Computed values

Within r2SCAN+D3(BJ)-ATM, 2H-ScCuO2 (P63/mmc) (-1% uniaxial strain along [1-100]) is found to have an ε_s of 12.2.
Within DFT-r2SCAN, Mg3ZnTe4 (P-43m) (+3% biaxial strain in the (111) plane) is found to have an ε_s of 8.5.
lithium niobate-type ZnGeO3 (+5.4% shear strain between [1-100] and [11-20]) was studied in DFT-r2SCAN, where its ε_s equals 18.4.
Within DFT-PBEsol, Li2GaBO4 (I-4) is found to have an ε_s of 7.6.
Within r2SCAN+D3(BJ)-ATM, Ti2HfSiC4 (#156) (+1.6% biaxial strain in the (0001) plane) (remark: doubtful) is found to have an ε_s of 22.9.
GaCdRbBr6 (#149) was studied in DFT-PBEsol, where its ε_s equals 8.0.
GaRbC2O6 (#148) was studied in r2SCAN+D3(BJ), where its ε_s equals 6.6.
Within DFT-PBEsol, AlNaSiO4 (#82) is found to have an ε_s of 5.4. Experiment gives AlNaSiO4 (nepheline, P63) a static permittivity of 6.82 (natural mineral).
RbHS (#87) was studied in DFT-PBEsol, where its ε_s equals 8.5.
cubic perovskite MgCsCl3 (at 2 GPa) was studied in BLYP, where its ε_s equals 9.5.
Within DFT-PBEsol, Cs3BO3 (#176) (remark: doubtful) is found to have an ε_s of 5.8.
InAgMg2Se4 (#121) (+1.5% biaxial strain in the (100) plane, other dimensions held) was studied in DFT-PBEsol (remark: doubtful), where its ε_s equals 9.5.
Within DFT-r2SCAN, SrTiF6 (R-3m) is found to have an ε_s of 14.5.
Within DFT-r2SCAN, Ga2Au2SSe3 (#5) (remark: doubtful: this method may have relaxed the cell to another structure than the given one) is found to have an ε_s of 11.4.
KCs3H4O4 (#1) was studied in DFT-PBEsol, where its ε_s equals 12.2.
Within DFT-PBEsol, InBN2 (#115) (remark: doubtful) is found to have an ε_s of 17.9.